First-principles data

Holes in cubic CaAuBi was studied in r2SCAN + SOC (remark: The undoped crystal's own electrons and holes change the coefficient by 10 μV/K or more up to 10²⁰ per cm³ at 300 K, up to 10²⁰ at 600 K and up to 10²⁰ at 900 K, and the second set's often at heavier doping and lower temperature too. Those values, of which some even have their sign reversed, hang on the overlap, and on giving electrons and holes the same relaxation time. r2SCAN can close a real gap. HSE06 gives these bands no gap), where its S (300 K, doping 1e+18 cm⁻³) equals -33 μV K⁻¹, its S (300 K, doping 1e+19 cm⁻³) equals -34 μV K⁻¹, its S (300 K, doping 1e+20 cm⁻³) equals -37 μV K⁻¹ and its S (300 K, doping 1e+21 cm⁻³) equals 13 μV K⁻¹.

Holes in stannite Cu2CdSnSe4 (I-42m) was studied in r2SCAN + SOC (remark: The undoped crystal's own electrons and holes change the coefficient by 10 μV/K or more up to 10¹⁹ per cm³ at 300 K, up to 10²⁰ at 600 K and up to 10²⁰ at 900 K, and the second set's often at heavier doping and lower temperature too. Those values, of which some even have their sign reversed, hang on the gap, and on giving electrons and holes the same relaxation time. r2SCAN can close a real gap), where its S (300 K, doping 1e+18 cm⁻³) equals -46 μV K⁻¹, its S (300 K, doping 1e+19 cm⁻³) equals 138 μV K⁻¹, its S (300 K, doping 1e+20 cm⁻³) equals 167 μV K⁻¹ and its S (300 K, doping 1e+21 cm⁻³) equals 64 μV K⁻¹.

Within r2SCAN + SOC, electrons in CsGaS2-mC16 (C2/c) is found to have a S (300 K, doping 1e+18 cm⁻³) of -616 μV K⁻¹, a S (300 K, doping 1e+19 cm⁻³) of -419 μV K⁻¹, a S (300 K, doping 1e+20 cm⁻³) of -228 μV K⁻¹ and a S (300 K, doping 1e+21 cm⁻³) of -70 μV K⁻¹.

Within r2SCAN + SOC, mobile electrons in CuTe2Br (P2_1/c, No. 14) (remark: The undoped crystal's own electrons and holes change the coefficient by 10 μV/K or more up to 10¹⁸ per cm³ at 600 K and up to 10¹⁹ at 900 K, and the second set's often at heavier doping and lower temperature too. Those values hang on the gap, and on giving electrons and holes the same relaxation time. r2SCAN usually makes a gap too narrow. HSE06 gives these bands a gap of 1.25 eV) is found to have a S (300 K, doping 1e+18 cm⁻³) of -465 μV K⁻¹, a S (300 K, doping 1e+19 cm⁻³) of -274 μV K⁻¹, a S (300 K, doping 1e+20 cm⁻³) of -129 μV K⁻¹ and a S (300 K, doping 1e+21 cm⁻³) of -49 μV K⁻¹.

Holes in K3BP2 (C2/c, No. 15) was studied in HSE06 + SOC, where its S (300 K, doping 1e+18 cm⁻³) equals 566 μV K⁻¹, its S (300 K, doping 1e+19 cm⁻³) equals 370 μV K⁻¹, its S (300 K, doping 1e+20 cm⁻³) equals 199 μV K⁻¹ and its S (300 K, doping 1e+21 cm⁻³) equals 82 μV K⁻¹.

Mobile electrons in brizziite (sodium antimonate) was studied in HSE06 + SOC, where its S (300 K, doping 1e+18 cm⁻³) equals -379 μV K⁻¹, its S (300 K, doping 1e+19 cm⁻³) equals -191 μV K⁻¹ and its S (300 K, doping 1e+20 cm⁻³) equals -58 μV K⁻¹.

Holes in CaAg6F8 (R-3, No. 148) was studied in HSE06 + SOC (remark: The holes are so heavy that they may hop rather than move in bands, which the calculation assumes), where its S (300 K, doping 1e+18 cm⁻³) equals 788 μV K⁻¹, its S (300 K, doping 1e+19 cm⁻³) equals 590 μV K⁻¹, its S (300 K, doping 1e+20 cm⁻³) equals 391 μV K⁻¹ and its S (300 K, doping 1e+21 cm⁻³) equals 192 μV K⁻¹.

Within r2SCAN + SOC, holes in bismuth orthoborate (P2_1/c, No. 14) is found to have a S (300 K, doping 1e+18 cm⁻³) of 520 μV K⁻¹, a S (300 K, doping 1e+19 cm⁻³) of 324 μV K⁻¹, a S (300 K, doping 1e+20 cm⁻³) of 147 μV K⁻¹ and a S (300 K, doping 1e+21 cm⁻³) of 52 μV K⁻¹.